Simulation summary

trigonal Pb2 S3 Sr1 (P-3m1, #164)
functional: DFT-LDA
remark: doubtful
mean high-frequency relative permittivity: 9.746
polarization-averaged long-wavelength refractive index: 3.122

monoclinic Cu2 Ga2 Se5 Zn1 (Cm, #8)
functional: HSE
calculated direct gap E_g,dir: 1.032 eV